Simulation summary

## SiH$_{3}$SiH$_{2}$ adsorbate on the Si termination of NbSi$_{2}$(10$\bar{1}$2) with an existing N(CH$_{3}$)$_{2}$ adlayer (3.9 N(CH$_{3}$)$_{2}$ nm⁻²), A = 1.53 nm²
optB88-vdW//rev-vdW-DF2 results
remark: the same calculation in rev-vdW-DF2 missed its lab check on clean surfaces; the surface itself rearranges; the layer rearranges into a higher form than its reference, and a lower one may exist; an adsorbed state may be short-lived
formation energy (against SiH4(g) and H2(g)): -0.59 eV
change in adsorption energy from the clean surface (positive if weaker): 0.45 eV

## V_Ga near the Si$_{3}$N$_{4}$/Al$_{0.25}$Ga$_{0.75}$N interface on the polar faces of Al$_{0.25}$Ga$_{0.75}$N, 3.2 Å into the Al0.25Ga0.75N from interface 1, the metal face, (0001), of Al0.25Ga0.75N against Si3N4, at a site bonded to 4 N, Fermi level at the VBM of Al0.25Ga0.75N, against α-Ga
HSE06 results
remark: one site in one model; a hybrid's energy for a metal is a doubtful reference; not checked against measurements
formation energy (charge 0): 7.36 eV
formation energy (charge -1): 8.97 eV
formation energy (charge -2): 10.88 eV
formation energy (charge -3): 13.26 eV